Computed values

Within mBEEF, Mg3ZnO4 [Pm] is found to have a ΔE$_{f}$ of -2.60 eV/atom. As1 Br3 Cd1 Cl3 Rb1 [P1] was studied in DFT (r2SCAN), where its ΔE$_{f}$ equals -1.21 eV/atom. MgPtZn [Amm2] was studied in hybrid DFT (HSE06) (remark: doubtful: it includes the strain energy of another functional's geometry), where its ΔE$_{f}$ equals -0.67 eV/atom. Ac1 Na1 Se4 Sr2 [P2/m] was studied in DFT (r2SCAN), where its ΔE$_{f}$ equals -2.18 eV/atom.